Calculated properties

[SCAN] SrSnS3 (space group Pnma), In substituting for Sn, 25% In (remark: doubtful): net spin magnetization integrated over the cell = 0.467 μB, largest local spin magnetic moment μ_spin = 0.133 μB
[PBE+D3] MgZnCl4 (space group C2/m), sheet, 2 layers: CBM depth below vacuum = 3.38 eV
[PET-OMAD-S (machine-learned potential)] ordered Hf0.25Zr0.75N (space group P-3m1): ΔHf = -1.93 eV atom⁻¹
[LDA] Al5GaN6(10-10) slab (space group P31m), d_slab = 9.4 Å: CBM depth below vacuum = 3.18 eV